Simulation summary

Ta5B6 in Cmmm was studied in r2SCAN, where its C11 equals 594 GPa, its C12 equals 145 GPa, its C13 equals 193 GPa, its C22 equals 611 GPa, its C23 equals 174 GPa and its C33 equals 528 GPa.
La5RhGa2 in Pbam, no. 55 was studied in r2SCAN, where its enthalpy of formation equals -0.6 eV/atom.
Within r²SCAN+rVV10, K2SeBr6 in Fm-3m, no. 225 is found to have an energy separation between the two highest valence bands of 0.00 eV.
Within r2SCAN, La2Pd2Cu3 in C2/m, no. 12 is found to have an enthalpy of formation of -0.5 eV/atom.